Calculations on zinc-blende SrO with GGA-PBEsol yield a formation energy of -2.65 eV per atom. Measurements on SrO (rock salt, Fm-3m) find a formation enthalpy of -141 kcal/mol, or -3.06 eV/atom. Calculations on tetragonal Ni$_{4}$CoY$_{2}$Si$_{3}$ (P-4m2, tetragonal) (+2% [100] uniaxial strain) with r2SCAN meta-GGA yield a density of states within about 0.2 eV of the Fermi level of 0.639 states/eV per atom, a spin polarisation near the Fermi level of -11.17 %, a largest spin moment on one atom of 1.943 μB, an energy relative to the unstrained cell of 3.473 meV/atom and a uniaxial stress, positive in tension of 3.806 GPa. Calculations on Sc4Mn4PbSi3 (I4mm) (spins alternating (110) planes) with r2SCAN meta-GGA yield a density of states within about 0.4 eV of the Fermi level of 0.777 states/eV per atom and a largest spin moment on one atom of 2.481 μB. Calculations on orthorhombic PdFe$_{5}$Co$_{2}$ (Imm2, orthorhombic) with r2SCAN meta-GGA yield a density of states within about 0.2 eV of the Fermi level of 1.097 states/eV per atom, a spin polarisation near the Fermi level of -78.17 % and a largest spin moment on one atom of 2.974 μB. With OFR2, we obtain for MgLi5 (P-62m) a volume of 19.8 Å³ per atom. With GAM, we obtain for cubic PtCo$_{4}$Nb (F-43m, cubic) (biaxial ε$_{∥}$ = +1.5%, (001) plane) a net magnetic moment of 1.07 μB per atom. With GGA-PBEsol, we obtain for Ca2SnGeO6 (I4/m) (on the lattice of Ca2TiGeO6) a calculated band gap of 2.84 eV. Calculations on tetragonal CdNa$_{2}$SiSe$_{4}$ (I-42m, tetragonal) with HSE06 hybrid DFT yield a formation energy of -0.86 eV per atom. With PET-MAD-S 1.6+D3(BJ) (machine-learned potential), we obtain for tetragonal CS$_{2}$ (P4$_{2}$/mnm, tetragonal) (under 4.5 GPa) a volume of 19.4 Å³ per atom. Calculations on monoclinic Co$_{3}$ZrGe$_{2}$Si$_{2}$ (Pm, monoclinic) with DFT-LDA (remark: doubtful: it includes the strain energy of another functional's geometry) yield a formation energy of -0.39 eV per atom. Calculations on HfTaS3Se (Cm) with HSE06+D3(BJ) yield a density of states within about 0.2 eV of the Fermi level of 0.249 states/eV per atom. Calculations on orthorhombic Ga$_{3}$Al$_{3}$Mn$_{2}$ (Cmm2, orthorhombic) with PET-OMat-S (machine-learned potential) yield a formation energy of -0.13 eV per atom. Calculations on orthorhombic C$_{2}$Cl$_{4}$N$_{3}$P (Cmcm, orthorhombic) (under 1.5 GPa) with r²SCAN+D4 yield a volume of 17.7 Å³ per atom. Calculations on BaNiTe2O8 (R-3) with DFT-LDA yield a net magnetic moment of 0.17 μB per atom. With rev-vdW-DF2, we obtain for TaSn2Pt2S10 (C2/m) a formation energy of -0.59 eV per atom. With r2SCAN meta-GGA, we obtain for rhombohedral AlGaBa$_{2}$ (R3m, rhombohedral) a lattice constant a of 4.492 Å, a lattice constant c of 27.80 Å, a density of 3.808 g/cm³ and a mean distance to the nearest neighbour of 3.070 Å. Calculations on C8H18N2Te4 (C2/m) with r²SCAN+D3(BJ) yield a formation energy of 0.00 eV per atom. With DFT-LDA, we obtain for tetragonal CuCoO$_{4}$ (I4$_{1}$md, tetragonal) (using the IrCuO$_{4}$ cell parameters) a net magnetic moment of 0.39 μB per atom. Calculations on triclinic Hg$_{4}$Cd$_{2}$Se$_{3}$S$_{3}$ (P1, triclinic) (biaxial ε$_{∥}$ = -1%, (010) plane) with Stillinger-Weber (force field) yield an energy relative to the unstrained cell of 1.691 meV/atom and a mean in-plane stress, positive in tension of -1.035 GPa. With GGA-PBEsol, we obtain for orthorhombic Nb$_{6}$PbS$_{16}$ (Amm2, orthorhombic) (under 4 GPa) a density of states within about 0.4 eV of the Fermi level of 0.315 states/eV per atom. Calculations on rhombohedral ZnRh$_{3}$La$_{2}$ (R-3m, rhombohedral) with GGA-PBEsol yield a density of states within about 0.2 eV of the Fermi level of 0.507 states/eV per atom, a shear modulus (Hill average) of 38.97 GPa, a Young's modulus (Hill average) of 106.1 GPa, an elastic constant C11 of 189.2 GPa, an elastic constant C12 of 74.00 GPa and an elastic constant C13 of 102.0 GPa. With PBE0, we obtain for triclinic Tl$_{3}$ZnAsSe$_{4}$ (P1, triclinic) (using the ZnIn$_{3}$AsSe$_{4}$ cell parameters) a calculated band gap of 1.36 eV. Calculations on orthorhombic Zn$_{2}$Hg$_{2}$MgTe$_{5}$ (C222, orthorhombic) with HSE06 hybrid DFT yield a calculated band gap of 1.14 eV. With PET-OMAD-S (machine-learned potential), we obtain for hexagonal Lu$_{2}$AsTe (P-6m2, hexagonal) a formation energy of -1.21 eV per atom.